Simulation summary

According to PET-OMat-S (machine-learned potential), Al₂B₆N₅P₃ (P3m1) (remark: without LO-TO splitting) has a highest zone-center phonon of 1036 cm-1.